[r2SCAN] an O vacancy with added 2 H near the interface of amorphous SiO2 on amorphous InGaZnO4, 2.2 Å into the amorphous InGaZnO4 from interface 1 (remark: one site in one model; a metastable level in HSE06; the glass itself may hold the carrier; the passivant doesn't stay bonded at the defect; includes a wider rearrangement of the stack; the same calculation in HSE06 missed its lab check): transition level above valence band of amorphous InGaZnO4 (+3/+2) = 0.91 eV